Simulation summary

the gas-phase dissociative ionization e⁻ + AlH2(SMe) → AlH2⁺ + SMe + 2 e⁻ by r²SCAN-D4//ωB97X-D3(BJ) (remark: not checked against measurements) → reaction threshold energy from thermochemistry at 0 K 11.02 eV
gas-phase dissociative electron attachment e⁻ + GeEt3 → GeEt2 + C2H5⁻ by PBE0-D3(BJ)//ωB97X-D3(BJ) (remark: not checked against measurements) → reaction threshold energy from thermochemistry at 0 K 2.35 eV
silicon-I, cadmium on a lattice site, charge +1, spin 3/2, about Td symmetry, nucleus: Si with 4 Si at 2.35 Å, 7.72 Å from the atom with the most spin, mean of 12 alike by PBEsol on HSE06 geometries (remark: the isotropic part lacks core polarization) → isotropic hyperfine constant a(²⁹Si) -1.66 MHz, ²⁹Si anisotropic hyperfine parameter b (with A∥ = a + 2b) -0.79 MHz
amorphous SiBCN with 8% H (modelled as Si28B24N54C8H10), reaction B-C + H2 → B-H + H-C of one molecule with one B-C bond, at one 1.64 Å bond picked for a low transition state, with the attacked B bonded to 1 N and 2 C, and the leaving C to 2 B and 2 Si at angles of 91°, 117° and 121° to the bond by transition-state theory on r²SCAN+rVV10 (remark: not checked against measurements; the glass is a bond-switching model; other bonds change too; this glass's gap and easiest reactions may be those of defects; no tunnelling or back reaction) → log10 of the reaction rate constant k in s⁻¹ at 400 °C, starting from the molecular precursor state beside the bond 3.4, reaction rate per bond at 400 °C in equilibrium with a gas reservoir at 1 bar (log10 of the value in s⁻¹) 1.1, log10 of the reaction rate constant k in s⁻¹ at 900 °C, starting from the molecular precursor state beside the bond 5.8, reaction rate per bond at 900 °C in equilibrium with a gas reservoir at 1 bar (log10 of the value in s⁻¹) 3.3
two H trapped at one O vacancy in amorphous Ga–Zn–O with an Ga:Zn cation ratio of 1:1 by DD-PBE0 (remark: a learned potential made the glass; not checked against measurements) → reaction energy per H for filling the vacancy with H from H2(g), standard deviation over sites (q = 0 empty, q = 0 filled, EF at CBM) 0.28 eV, reaction energy per H for filling the vacancy with H from H2(g), standard deviation over sites (q = +2 empty, q = 0 filled, EF at CBM) 0.32 eV
AlCl3 adsorbed on bare α-Al2O3(1-102), coverage 0.82 per nm², intact by ωB97M-V//r²SCAN+rVV10 (remark: not checked against measurements; counts from the monomer, though the vapour can be largely dimers) → energy of adsorption, negative when adsorption is favorable -3.72 eV
amorphous Si3N4 with 4.3 NH2 and 4.3 NH per nm², carrying the product of N-H* + RuCp2 → N-Ru(C5H5)* + CpH, reaction Ru(C5H5)* + H2 → RuH* + CpH, cell footprint 1.16 nm², gas pressure set to 10 Pa by transition-state theory on r²SCAN+rVV10 (remark: not checked against measurements; from a constrained structure, not a true saddle; its edge-sharing tetrahedra may be unusually reactive; one patch of a glass that a learned potential made; the reference surface relaxed to a lower form; the slab has a lower form; the surface rearranged as it relaxed; with estimated vibrations) → log10(r_net / s⁻¹) per site at 150 °C, competing reactions neglected -27.3, log10(r_net / s⁻¹) per site at 250 °C, competing reactions neglected -20.8, log10(r_net / s⁻¹) per site at 350 °C, competing reactions neglected -16.4, log10(r_net / s⁻¹) per site at 450 °C, competing reactions neglected -13.2
W(OH) adsorbed on W(110) by rev-vdW-DF2 → q_ads (Bader) -0.05 e, adsorbate-induced work function change, one adsorbate per 1.14 nm² -0.16 eV, highest harmonic vibrational frequency of the adsorbate 3707 cm-1
0.5 ML O(3-fold hollow)/Mo(110)-(2×1), O atom (in C2F3O2; bonded to C) of reacted CF3COOH (split into C2F3O2 (on Mo) and H (on Mo)), 0.89 nm⁻² coverage by PBEsol ΔSCF on r²SCAN+rVV10 geometries (remark: not checked against measurements; other products may be lower) → O 1s core-level shift (CLS) from O bound to C in gas-phase CF3COOH after conversion to the vacuum scale by adding the adsorbate-free surface's work function -2.99 eV
Pt2Al3 [P-3m1], off-center C on Pt's site by PBEsol + defect scattering theory (remark: not checked against measurements) → isotropic average of the dilute-limit defect resistivity per at.% 51.4 μΩ cm per at.%
pristine copper (111) substrate, Al atom (bonded to 3 C, and to 3 Cu of the surface) of intact adsorbed AlMe3, 1.14 nm⁻² coverage by r²SCAN+rVV10 → minimum bond distance r_min(Al–C) 1.98 Å, max. Al-C bond distance 2.12 Å, minimum adsorbate–substrate bond length d(Al–Cu) 2.52 Å, d_max(Al–Cu_surf) 2.62 Å, vertical distance above the highest heavy atom of the adsorbate-free surface 2.2 Å
hydroxylated wurtzite ZnO(0001) with 5.6×10¹⁴ cm⁻² bridging OH groups, reaction O-H* + SiMe3(NMe2) → O-SiMe3* + HNMe2 (first ligand exchange), slab model with a 1.08 nm² lateral cell by HSE06-D3(BJ)//r²SCAN+rVV10 (remark: r2SCAN+rVV10 missed its lab check on barriers; a higher saddle may lie on the way; the polar slab has an unscreened field) → transition state energy with respect to the isolated reactants -0.02 eV, reverse barrier height with respect to the products in their adsorbed state 1.57 eV
additional F atom in a-WN, not ZPE-corrected, mean across cells by PBEsol on rescaled r²SCAN geometries (remark: not checked against measurements; a cell of the glass isn't fully settled; for H in metallic glasses such barriers are mostly above the measured ones; a learned potential made the glass) → permeability activation energy EΦ per atom referenced to F2(g) 0.20 eV, activation energy for diffusion 2.72 eV
CaPtIn2 [#63], r²SCAN meta-GGA geometry, axes labelled b, c, a from longest to shortest by r²SCAN + SOC → ρλ along the a axis at constant λ 15.2 ×10⁻¹⁶ Ω m², product of bulk resistivity and electron mean free path for current along b, with constant mean free path 24.1 ×10⁻¹⁶ Ω m², (ρ₀λ)_c, constant mean free path 14.0 ×10⁻¹⁶ Ω m², ρλ product (constant mean free path, from the direction-averaged conductivity) 16.8 ×10⁻¹⁶ Ω m²
additional O atom in a-W2C, in one cell, at the most stable site, with nearby atoms W 2.12, W 2.17, W 2.18, W 2.18, W 2.23 Å away by r2SCAN meta-GGA (remark: a learned potential made the glass) → O vibrational frequency (frozen host, lowest of three modes) 424 cm-1, second-highest of the three vibrational frequencies of O in the frozen host 447 cm-1, wavenumber of the highest of three localised oxygen modes in a rigid host 564 cm-1
rock-salt yttrium arsenide [#225] by r²SCAN + Boltzmann transport with electron-phonon scattering (remark: this method missed its lab check on Hall coefficients for a constant mean free path; the functionals disagree on the Hall coefficient's sign) → weak-field ordinary Hall coefficient at 295 K -12.7 ×10⁻¹⁰ m³/C, lattice-scattering-limited Hall mobility at 295 K 33 cm2/V·s
amorphous InGaZnO4 (a-InGaZnO4), In atom (bonded to 5 O; 2.89 Å from the defect) at interstitial H (charge +1; as a hydroxyl; nearest metals Zn at 2.5 Å, Ga at 2.5 Å, In at 2.6 Å, Zn at 2.6 Å and In at 2.9 Å) by HSE06 on r²SCAN geometries (remark: such values missed their lab check, which had only other elements; a learned potential made the glass; includes a lasting rearrangement of the glass) → nuclear quadrupole interaction constant C_Q(¹¹⁵In) -143 MHz
organosilica glass (SiCOH) with Si:CH3 = 3:2 (model composition Si27C18O45H54), reaction Si-CH3 + CH3OH → Si-OCH3 + CH4 of one molecule with one Si-CH3 bond, one representative site, d(Si–C) = 1.85 Å, attacked Si bound to 3 O + 1 C, leaving C to 3 H + 1 Si, ∠Si–C–X = 111°, 111°, 111° by PBE0-D3(BJ) on r²SCAN+rVV10 geometries (remark: the same calculation in r2SCAN+rVV10 missed its lab check on reaction energies; the glass is a bond-switching model) → E(reacted glass) + E(gas-phase by-product) − E(pristine glass) − E(gas-phase reactant) -1.16 eV
RuO4 adsorbed on a free monolayer of MoS2, coverage 0.72 per nm², intact by r²SCAN+rVV10 (remark: not checked against measurements) → energy of adsorption, negative when adsorption is favorable -0.39 eV
amorphous SiO2 film surface with an areal OH density of 4.1/nm², reaction [C2F3O2]* + Mo(CO)6 → [C2F3O2]Mo(CO)5* + CO at a full inhibitor layer of CF3COOH (bound by CF3COOH + OH* → C2O2F3* + H2O; 3.4 per nm²), 1.45 nm² of surface per supercell by rev-vdW-DF2//r²SCAN+rVV10 (remark: not checked against measurements; one patch of a glass that a learned potential made; the slab has a lower form) → reaction energy before product desorption, relative to the separated reactants 0.63 eV, ΔE, separated reactants → separated products 0.73 eV
gas-phase dissociative ionization e⁻ + Zn(NMe2) → Zn + NMe2⁺ + 2 e⁻ by CCSD(T)//ωB97X-D3(BJ) (remark: not checked against measurements; a ground state's spin is unsure; the ion is taken intact, though it has a lower isomer) → reaction threshold energy from thermochemistry at 0 K 9.47 eV
gas-phase dissociative electron attachment e⁻ + Ir(MeCp)(cod) → Ir(cod)⁻ + MeCp, cod: 1,5-cyclooctadiene by B2GP-PLYP-D3(BJ)//ωB97X-D3(BJ) (remark: not checked against measurements) → reaction threshold energy from thermochemistry at 0 K 4.80 eV
Co at the Cu(111)/3C-SiC(111) coincidence interface with Si-terminated SiC, solute on an Cu site 1.0 Å from the interface, one per 0.72 nm², 13:9 cell match, 13.9° rotation, SiC strain -1.4% and -1.4% by r2SCAN meta-GGA (remark: not checked against measurements; an idealized interface, with no sites tried inside the SiC) → energy change on moving the solute from a substitutional site in bulk Cu to the segregation site -0.26 eV
gaseous FeI2(CO)⁻, quartet, anion of: carbonyldiiodoiron by ωB97X-D3(BJ) → center–ligand internuclear distance R(Fe–I) 2.590 Å, iron–carbon distance 1.821 Å, carbon–iron–iodine angle 116 deg, θ(I–Fe–I) 128 deg